Calculated properties

(001)-oriented polar orthorhombic ZrO2 (space group Pca2_1) between short-circuited titanium-terminated TiN(111) electrodes, 8 cation planes thick, rock-salt TiN strained to fit the film, abrupt single-domain model, polarization counted from cubic fluorite, with 1/2 O removed and 1/2 F added for each outermost cation at its top interface, polarized toward the top interface / TASK on r²SCAN+rVV10 geometries (remark: not checked against measurements; a band edge is near the Fermi level in r2SCAN+rVV10, so carriers may spill into the film in the reference capacitor; electrons in the film probably pin an interface's barrier in the reference capacitor) / shift of the top interface's electron barrier from the stoichiometric interface's: 0.62 eV
a shorted capacitor of wurtzite Al0.67Sc0.33N (0001) between Ti-ended TiN(111) electrodes, 8 cation planes thick, ordered alloy with zigzag chains of the rarer cation, rock-salt TiN strained to fit the film, single domain, with Mg in place of all the outermost cations at its top interface, polarized toward the top interface / PBEsol on r²SCAN+rVV10 geometries (remark: not checked against measurements; the electrode is strained by up to 5.6%; an interface reacted) / shift of the top interface's electron barrier from the stoichiometric interface's: -0.58 eV
MFM capacitor at V = 0 (film: Pca21 Hf0.5Zr0.5O2 (111), both electrodes: Ru (0001)), 6 cation planes thick, ordered alloy, hcp Ru strained to fit the film, abrupt single-domain model, polarization counted from cubic fluorite, with V in place of all the outermost cations and 1/2 O added for each outermost cation at its top interface, polarized away from the top interface / r²SCAN+rVV10 (remark: not checked against measurements; sensitive to spin) / shift of the top interface's electron barrier from the stoichiometric interface's: 0.23 eV
MFM capacitor at V = 0 (film: Pca21 HfO2 (001), both electrodes: Mo (110)), 8 cation planes thick, bcc Mo strained to fit the film, abrupt single-domain model, polarization counted from cubic fluorite, with 1/2 O removed for each outermost cation at its top interface, polarized toward the top interface / TASK on r²SCAN+rVV10 geometries (remark: not checked against measurements) / shift of the top interface's electron barrier from the stoichiometric interface's: -1.55 eV
MFM capacitor at V = 0 (film: Pca21 ZrO2 (001), both electrodes: W (110)), 8 cation planes thick, bcc W strained to fit the film, abrupt single-domain model, polarization counted from cubic fluorite, with 1 O added for each outermost cation at its top interface, polarized toward the top interface / r²SCAN+rVV10 (remark: not checked against measurements) / shift of the top interface's electron barrier from the stoichiometric interface's: -0.63 eV
MFM capacitor at V = 0 (film: Pca21 ZrO2 (111), both electrodes: Ru (0001)), 6 cation planes thick, hcp Ru strained to fit the film, abrupt single-domain model, polarization counted from cubic fluorite, with 1/2 N added for each outermost cation at its top interface, polarized toward the top interface / PBEsol on r²SCAN+rVV10 geometries (remark: not checked against measurements) / shift of the top interface's electron barrier from the stoichiometric interface's: 0.18 eV
polar orthorhombic Hf0.5Zr0.5O2(111) thin film (space group Pca2_1) with platinum (111) top and bottom electrodes shorted together, 6 cation planes thick, ordered alloy, fcc Pt strained to fit the film, abrupt single-domain model, polarization counted from cubic fluorite, with 1 O added for each outermost cation at its top interface, polarized away from the top interface / r²SCAN+rVV10 (remark: not checked against measurements; an electrode reconstructed; an electrode reconstructed in the reference capacitor) / shift of the top interface's electron barrier from the stoichiometric interface's: 0.66 eV
a shorted capacitor of polar (Pca21) Hf0.5Zr0.5O2 (001) between Mo(110) electrodes, 8 cation planes thick, ordered alloy, bcc Mo strained to fit the film, abrupt single-domain model, polarization counted from cubic fluorite, with Mo in place of all the outermost cations and 1 O added for each outermost cation at its top interface, polarized away from the top interface / r²SCAN+rVV10 (remark: not checked against measurements; sensitive to spin; the film became distorted at an interface) / shift of the top interface's electron barrier from the stoichiometric interface's: 1.16 eV
a shorted capacitor of polar (Pca21) Hf0.5Zr0.5O2 (111) between Ir(111) electrodes, 6 cation planes thick, ordered alloy, fcc Ir strained to fit the film, abrupt single-domain model, polarization counted from cubic fluorite, with 1/2 O removed for each outermost cation at its top interface, polarized away from the top interface / PBEsol on r²SCAN+rVV10 geometries (remark: not checked against measurements) / shift of the top interface's electron barrier from the stoichiometric interface's: -0.14 eV
(0001)-oriented wurtzite AlN between short-circuited titanium-terminated TiN(111) electrodes, 8 cation planes thick, rock-salt TiN strained to fit the film, abrupt single-domain model, with 2/3 N added for each outermost cation at its top interface, polarized away from the top interface / LDA on r²SCAN+rVV10 geometries (remark: not checked against measurements; an electrode reconstructed; sensitive to spin in the reference capacitor) / shift of the top interface's electron barrier from the stoichiometric interface's: 0.85 eV
capacitor stack at 0 V (film: wurtzite AlN (0001), both electrodes: Ru (0001)), 8 cation planes thick, hcp Ru strained to fit the film, abrupt single-domain model, with 1/3 N added for each outermost cation at its top interface, polarized toward the top interface / PBEsol on r²SCAN+rVV10 geometries (remark: not checked against measurements; sensitive to the k-mesh in the reference capacitor) / shift of the top interface's electron barrier from the stoichiometric interface's: -0.19 eV
polar o-phase (Pca21) Hf0.5Zr0.5O2(001) with RuAl(110) top and bottom contacts shorted together, 8 cation planes thick, ordered alloy, CsCl-type RuAl strained to fit the film, abrupt single-domain model, polarization counted from cubic fluorite, with 1 O added for each outermost cation at its top interface, polarized away from the top interface / LDA on r²SCAN+rVV10 geometries (remark: not checked against measurements; an electrode reconstructed) / shift of the top interface's electron barrier from the stoichiometric interface's: 0.05 eV